First-principles data

| crystal | symmetry | method | remark | result |
|---|---|---|---|---|
| RbSbO$_3$ | P$\bar{3}$1c, no. 163 | r2SCAN | - | net magnetization 0.00 μB per atom |
| CrTc2O2F7 | C2/c | r2SCAN+U | - | max. atomic moment 2.38 Bohr magnetons; energy of the lowest non-ferromagnetic order relative to the ferromagnetic state -223 meV per magnetic atom |
| Ru$_2$VO$_6$ | P$\bar{4}$2$_1$m, no. 113 | r2SCAN+U | the magnetic order is undecided | max. atomic moment 0.89 Bohr magnetons; magnetization 0.13 T; absolute DOS spin polarization at E$_F$ 39 % |
| LiMgSc5V2N8 | R3m | r2SCAN | - | net magnetization 0.09 μB per atom |
| ScRhB | Pmma, no. 51 | r2SCAN | - | net magnetization 0.00 μB per atom |
| SrC$_2$ (strontium carbide) | P2/c, no. 13 | r2SCAN | - | shear modulus μ 23 GPa; elastic modulus 61 GPa |
| MgHgGe | Pnma, no. 62 | r2SCAN+rVV10 | - | density 7.91 g/cc; E$_{hull}$ (compound itself excluded from the hull) 218 meV per atom; cohesive energy 2.16 eV atom⁻¹; density of states at the Fermi level 0.23 per eV per atom |
| (11$\bar{2}$0)-oriented LuCuO$_3$ surface | P6$_3$cm, no. 185 | r2SCAN+U | - | ionization energy 5.93 eV |